DFT-PBEsol run on CN₄Ti₃V₂ (I4mm) finished: D(E) averaged from about 0.4 eV below to about 0.4 eV above E_F = 0.494 states/eV per atom
DFT-r2SCAN run on CoCuNi (P4mm) finished: magnetic moment per atom = 0.8 μB/atom
DFT-r2SCAN run on ordered PbS₀.₇₅Se₀.₂₅ (Pmmn) finished: theoretical energy gap = 0.7 eV
DFT-PBEsol run on GeNbPt(010) surface (P2₁/m), 7.8 Å thick film finished: D(E) averaged from about 0.2 eV below to about 0.2 eV above E_F = 0.647 states/eV per atom
r²SCAN+D3(BJ) run on LiInSi2O6 (C2/c), (001) surface, 7.6 Å film finished: E_vac − E_CBM = 4.0 eV
DFT-PBEsol run on Cs₃Ga₂O₆Tl (C2/m) finished: effective mass of electrons = 0.29 m_e
OFR2 run on Cu₂O₄SnZn (C2/m), point defect Zn_Sn⁰, 32 atoms per supercell, pure elements as reference (remark: doubtful: it includes the strain energy of another functional's geometry) finished: E_form = 1.8 eV
MS-B86bl run on InAl3N4 (R3m) finished: theoretical largest energy gap near the Fermi level = 1.452 eV, theoretical energy gap between occupied and unoccupied states = 1.452 eV
PBEsol+DMFT run on Fe₅GaP (P4/mmm), point defect Ni_Fe (12-fold site), 1/20 substitution finished: largest screened d-shell local moment in the paramagnetic phase = 2.167 μ_B, largest instantaneous d-shell magnetic moment = 2.508 μ_B
PET-OMat-S (machine-learned potential) run on Te₆Zr₅ (P3̄m1), point defect Na_Zr (site 1 of 4), 1/15 substitution finished: energy of substitution = 1.2 eV
vdW-DF3-opt1 run on S₅Sn₄(001) surface (I4/m), 11.1 Å thick film finished: WF = 4.8 eV
DFT-PBEsol run on Be₃O₄Zn(100) surface (I4̄2m), 4.0 Å thick film finished: γ_surf = 3.1 J/m2
DFT-r2SCAN run on NbRu₃Ta₂(110) surface (P4/mmm), 6.4 Å thick film finished: average nearest-neighbour interatomic distance = 2.644 Å, vertical distance between the film's topmost and bottommost nuclei = 4.553 Å, shortest interatomic contact = 2.584 Å
optPBE-vdW run on CoCrPt₂(100) surface (I4/mmm), 5.6 Å thick film (remark: not the ground state) finished: γ_surf = 2.3 J/m2
DFT-r2SCAN run on HfTi5In6 (Immm) finished: unit-cell edge length a = 4.239 Å, lattice constant b = 8.606 Å, lattice parameter c = 12.73 Å, ρ = 7.914 g cm⁻³, average nearest-neighbour interatomic distance = 2.980 Å, shortest interatomic contact = 2.968 Å
DFT-PBEsol run on ordered Na₀.₂₅Li₀.₇₅CaTlSn (P4̄3m) finished: maximum zone-centre vibrational frequency of the computational cell = 237.2 cm^-1, ΔE_mix vs. F4̄3m NaCaTlSn and F4̄3m LiCaTlSn = 1.704 meV atom⁻¹
DFT-HSE06 run on InLi₂Mg (Fm3̄m), point defect Na_Li, 1/16 substitution finished: D(E) averaged from about 0.4 eV below to about 0.4 eV above E_F = 0.266 states/eV per atom
DFT-PBEsol run on Rh2Zn (I4/mmm) (remark: without LO-TO splitting) finished: highest phonon wavenumber at q = 0 (without LO–TO splitting) = 226 cm^-1
DFT-PBEsol run on Hg₂MgTe₃ (P3m1), point defect Se_Te (site 3 of 6), 1/18 substitution finished: energy of substitution = -0.2 eV
rVV10 run on BrLuS (Pmmn), point defect P_S, 1/8 substitution finished: energy of substitution = 3.3 eV
DFT-PBEsol run on As₂La₂Pt (P6₃/mmc), point defect P_As (6-fold site), 1/12 substitution finished: D(E) averaged from about 0.4 eV below to about 0.4 eV above E_F = 0.255 states/eV per atom
DFT-r2SCAN run on MgTa2O6 (P42/mnm), Mn substituting for Mg, 1 in 4 finished: net spin magnetisation per cell = 5 μ_B
HISS run on Ir₃V₂Zn (P4/mmm), point defect Zn_V⁰, 24-atom simulation cell finished: D(E) averaged from about 0.4 eV below to about 0.4 eV above E_F = 0.458 states/eV per atom
DFT-r2SCAN run on Al₃As₅BGa (R3m) finished: effective mass of electrons = 0.11 m_e
DFT (LDA) run on F₈MgY₂(001) surface (C2/m), 12.9 Å thick film finished: theoretical lowest direct bandgap = 6.537 eV
DFT-r2SCAN run on Cu₄Ni₄Pt(100) surface (I4/mmm), 7.6 Å thick film finished: D(E) averaged from about 0.2 eV below to about 0.2 eV above E_F = 0.664 states/eV per atom, spin polarization around the Fermi energy = -47.90 %, maximum atom-resolved spin moment = 0.879 μ_B
DFT-PBEsol run on PbFe2HfO6 (Pmn21), (010) surface, 11.1 Å film (remark: not the ground state; doubtful) finished: WF = 4.5 eV
PBEsol+U run on AgBa₂CuLu₂S₆ (Amm2) finished: hole effective mass (harmonic mean over directions) = 0.521 m_e
N12 run on C₂GeInTi₄(112̄0) surface (P6̄m2), 7.7 Å thick film finished: D(E) averaged from about 0.2 eV below to about 0.2 eV above E_F = 0.628 states/eV per atom
optB88-vdW run on Nb3Rh (Pm-3n) finished: D(E) averaged from about 0.4 eV below to about 0.4 eV above E_F = 0.955 states/eV per atom
DFT-r2SCAN run on ordered In₀.₈₇₅Ga₀.₁₂₅P₀.₇₅As₀.₂₅ (Pm) finished: unit-cell edge length a = 7.229 Å, lattice constant b = 4.173 Å, lattice parameter c = 13.83 Å
DFT-r2SCAN run on Sn₉SrY₂ (P4/mmm), point defect Sc_Y, 1/4 substitution finished: energy of substitution = 0.7 eV